PtSb₂Se₅ (space group No. 166) | HSEsol | calculated Eg (direct): 0.65 eV | calculated density: 7.02 g/cm³ | energy above the convex hull of competing phases: 54 meV atom⁻¹
Bi₂Ba₄Te(213) slab (space group No. 122) | r²SCAN+rVV10 | γ_surf: 0.61 J m⁻²
Ga₁₂ZnBa₄Ge₄P₆ (space group No. 217), temperature: 600, bands: hse06, carriers: electrons, doping: 19 | perturbation theory (r²SCAN) | clamped-ion permittivity ε∞ used for AMSET transport calculations: 16.3
B6As (space group R-3m) | DFT-r2SCAN | calculated density: 3.59 g/cm³ | energy above the convex hull of competing phases: -180 meV atom⁻¹ | cohesive energy per atom: 5.90 eV per atom; vs experiment: density 3.583 g/cm³ (boron carbide type, rhombohedral, 300 K, X-ray)
Cs₃AsTe₄ (space group No. 62), temperature: 300 | r²SCAN+rVV10 | lattice thermal conductivity κL in the c direction at room temperature from the phonon BTE with the r2SCAN functional: 0.22 W/m-K
Ta₃HfCu₃O₁₁ (space group No. 15) | r²SCAN+U | bulk modulus: 193 GPa
MgK₆Br₆Cl₂ (space group No. 225) | DFT-r2SCAN | magnetic moment: 0.00 μB/atom
Hf₃Sr₄O₁₀ (space group No. 139) | the Bethe-Salpeter equation (on r²SCAN's bands) | lowest singlet exciton binding energy from the Bethe–Salpeter equation: 0.363 eV | singlet–triplet energy gap ΔEST: 2.7 meV | f_osc (first bright exciton, optimal polarization): 0.6 per nm³ | total oscillator strength of the first bright excitonic transition: 0.39 per nm³ | energy of the first non-dark singlet exciton relative to the lowest singlet: 15 meV | energy of the first bright exciton relative to the lowest singlet exciton: 15 meV
scandium orthoniobate (space group No. 14), wavelength: 193 | HSE06 with independent particles | optical absorption coefficient at 193 nm (HSE06 bands): 84.19 per μm | HSE06 high-frequency dielectric constant in the independent-particle approximation: 4.57 | Abbe number from the HSE06 band structure: 25.3
MgCdSb2 (space group P212121) | DFT-r2SCAN | formation energy per atom: -0.24 eV per atom
Mg4VO5 (space group I4/m), temperature: 300 | Boltzmann equation in r²SCAN+U (remark: without scattering by spins) | average lattice thermal conductivity at room temperature (r2SCAN+U): 33.4 W/m-K | lattice thermal conductivity along the least conductive direction at room temperature (BTE, r2SCAN+U): 33.01 W/m-K | r2SCAN+U Boltzmann-transport phonon thermal conductivity anisotropy factor (highest/lowest direction) at room temperature: 1.03
Be2B2O5 (space group Pbcn) | DFT-r2SCAN | magnetic moment: 0.00 μB/atom
Sn₂Nb₂ZrSc₂H₈(103) slab (space group No. 123) | DFT-r2SCAN | E_vac − EF: 4.00 eV
Ta2VIr3Ge3 (space group Imm2) | DFT-r2SCAN | magnetic moment: 0.00 μB/atom
K₂I₄O₁₁ (space group No. 15) | DFT-HSE06 | formation energy per atom: -0.53 eV per atom
ZnCu₂S₆(103) slab (space group No. 58) | r²SCAN+rVV10 | γ_surf: 0.47 J m⁻²
Pb2Dy2O7 (space group Fd-3m) | DFT-r2SCAN | bulk modulus: 162 GPa
PtThSb₃ (space group No. 57) | DFT-r2SCAN | bulk modulus: 90 GPa
NaCaTi2W2Co4GeAs5 (space group Pm) | DFT-HSE06 | calculated Eg (direct): 0.85 eV
MgGa2Al4SiN8 (space group Pm) | the Bethe-Salpeter equation (on r²SCAN's bands) | lowest singlet exciton binding energy from the Bethe–Salpeter equation: 0.219 eV
vanadium(II) oxide (space group No. 187) | r²SCAN+U | calculated density: 5.66 g/cm³ | energy above the convex hull of competing phases: 363 meV atom⁻¹; vs experiment: VO (rock-salt, Fm-3m): density 5.758 g/cm³ (287 K)
γ′-Co₃Ta | DFT-r2SCAN | bulk modulus: 251 GPa
Zn₂HgS₃ (space group No. 43) | strained cells' stresses (r²SCAN) | AMSET input longitudinal modulus: 107 GPa
orthorhombic BiSbSe3 (space group Pnma) | r²SCAN+rVV10 | volume per atom: 28.1 Å^3/atom
Lu2Ge3O9 (space group P213) | r²SCANh | magnetic moment: 0.00 μB/atom
GaBO3 (space group P21) | HSEsol | calculated energy band gap: 6.17 eV
V₃Na₂O₇ (space group No. 147) | r²SCAN+U | rigidity modulus: 32 GPa | Young's modulus: 82 GPa
Cs6NiAs2 (space group Cmcm) | DFT-r2SCAN | calculated density: 2.57 g/cm³ | energy above the convex hull of competing phases: 78 meV atom⁻¹ | cohesive energy per atom: 1.90 eV per atom | DOS at EF: 0.61 per eV per atom
NiCo (space group No. 166) | DFT-r2SCAN | rigidity modulus: 100 GPa | Young's modulus: 261 GPa; vs experiment: NiCo (fcc, Fm-3m): shear modulus 69.6 GPa, Young's modulus 183.4 GPa (tensile test)
SiO2 (space group R-3c) | DFT-r2SCAN | calculated density: 2.85 g/cm³ | energy above the convex hull of competing phases: 38 meV atom⁻¹ | cohesive energy per atom: 6.43 eV per atom; vs experiment: SiO2 (amorphous, fused quartz fiber): density 2.2 g/cm³; SiO2 (phase not stated): cohesive energy 445.8 kcal/mol, or 6.444 eV per atom (crystalline)
CrSiS3 (space group P-1) | Boltzmann equation in r²SCAN+rVV10 | r2SCAN BTE coherent share of κ_lat at room temperature: 11.44 % | mean phonon Γ/ω at room temperature (r2SCAN BTE): 2.83 %
SiSeS (space group Pmmn) | rev-vdW-DF2 | calculated energy band gap: 0.59 eV